Computed values

Zr5Te6 [P-3m1]; r2SCAN+SOC; formation energy from the elements -1.03 eV atom⁻¹
orthorhombic Mg₂Pd₅Al (100) [No. 55], 8.1 Å film; r2SCAN+SOC; computed energy band gap 0.00 eV
cubic PdNiZnIn (110) [No. 216], 8.7 Å film; vdW-DF-cx; work function φ 4.72 eV
cubic AuInSb [No. 216], neutral missing Sb atom, 48-atom cell, from the pure elements; DFT (PBEsol) (remark: doubtful); defect formation enthalpy ΔHf -0.18 eV
monoclinic Ba₄Bi₂O [No. 11], neutral H at an interstitial site, 28-atom cell, from the pure elements; HSE06 hybrid DFT (remark: doubtful: it includes the strain energy of another functional's geometry); defect formation enthalpy ΔHf 0.69 eV
orthorhombic ordered GeSe₀.₅Te₀.₅ [No. 26], sheet, 1 layer; r2SCAN+rVV10; formation energy from the elements 0.03 eV atom⁻¹
tetragonal ordered Cs₀.₅K₀.₅NaTe [No. 99]; DD-r2SCANH; computed largest Eg near the Fermi energy 3.506 eV; computed energy gap between occupied and unoccupied states 3.506 eV
rhombohedral Zr₆BI₁₂ [No. 148], neutral missing Zr atom, 38-atom cell; HSE06 hybrid DFT; average DOS within approximately ±0.4 eV of the Fermi level 0.080 states/eV per atom
tetragonal Ti₂Ge (101) [No. 129], 9.7 Å film; r2SCAN meta-GGA; computed energy band gap 0.00 eV
trigonal CsYCdBr₆ (11-20) [No. 149], 3.6 Å film; r2SCAN meta-GGA; computed energy band gap 4.14 eV
tetragonal SrCoSi (100) [No. 129], 7.7 Å film; DFT-LDA (remark: doubtful: it includes the strain energy of another functional's geometry); surface formation energy 1.22 J m⁻²
Si3C [Cmcm], (001) surface, 6.6 Å film; MS-PBEl (remark: doubtful: it includes the strain energy of another functional's geometry); surface formation energy 1.69 J m⁻²